* rubidium mercury vanadium chloride (Rb2HgVCl6) (P-3m1, trigonal): r²SCAN+U magnetic moment per atom 0.0 Bohr magnetons per atom
* Heusler Co2HfSn: GGA-PBE magnetic moment per atom 0.5 Bohr magnetons per atom; vs observed: saturation moment per atom = 0.388 μB (L2_1)
* Ni4TeSe3S4 (R3, rhombohedral): r²SCAN magnetic moment per atom 0.0 Bohr magnetons per atom
* CsCuNpS3 (Cmcm): r²SCAN magnetic moment per atom 0.5 Bohr magnetons per atom
* SbAsF8 (P1, triclinic): r²SCAN+D4 magnetic moment per atom 0.0 Bohr magnetons per atom
* scandium tin niobium oxide (ScSn2NbO6) (R3, rhombohedral): r²SCAN+rVV10 magnetic moment per atom 0.0 Bohr magnetons per atom
* Ba2Mg3As2Te2 (P2/m): r²SCAN+rVV10 magnetic moment per atom 0.0 Bohr magnetons per atom
* nickel palladium germanide (NiPdGe2) (P21/m, monoclinic): r²SCAN magnetic moment per atom 0.0 Bohr magnetons per atom